{"compound": "SrRh6Sn6", "space_group": "Immm", "method": "r²SCAN", "reflectance (450 nm) [%]": 46, "reflectance (550 nm) [%]": 47, "reflectance (633 nm) [%]": 54, "reflectance (650 nm) [%]": 55}
{"compound": "LaYRh2", "space_group": "Amm2", "method": "r²SCAN", "reflectance (450 nm) [%]": 55, "reflectance (550 nm) [%]": 58, "reflectance (633 nm) [%]": 59, "reflectance (650 nm) [%]": 59}
{"compound": "HfCo2Zn", "space_group": "P4/mmm", "method": "r²SCAN", "reflectance (450 nm) [%]": 49, "reflectance (550 nm) [%]": 53, "reflectance (633 nm) [%]": 55, "reflectance (650 nm) [%]": 55}
{"compound": "Sc3HfAs4", "space_group": "Cmmm", "method": "r²SCAN", "reflectance (450 nm) [%]": 42, "reflectance (550 nm) [%]": 40, "reflectance (633 nm) [%]": 37, "reflectance (650 nm) [%]": 37}
{"compound": "SrRhAl4Si2", "space_group": "P4/mmm", "method": "r²SCAN", "reflectance (450 nm) [%]": 49, "reflectance (550 nm) [%]": 52, "reflectance (633 nm) [%]": 50, "reflectance (650 nm) [%]": 50}
{"compound": "SrNiPdIn5", "space_group": "Imm2", "method": "r²SCAN", "reflectance (450 nm) [%]": 56, "reflectance (550 nm) [%]": 61, "reflectance (633 nm) [%]": 62, "reflectance (650 nm) [%]": 63}
{"compound": "TiTe2", "space_group": "P63mc", "method": "r2SCAN+rVV10", "reflectance (450 nm) [%]": 36, "reflectance (550 nm) [%]": 36, "reflectance (633 nm) [%]": 30, "reflectance (650 nm) [%]": 31}
{"compound": "Nd2MgCu2", "space_group": "P4/mbm", "method": "r²SCAN", "reflectance (450 nm) [%]": 49, "reflectance (550 nm) [%]": 54, "reflectance (633 nm) [%]": 58, "reflectance (650 nm) [%]": 58}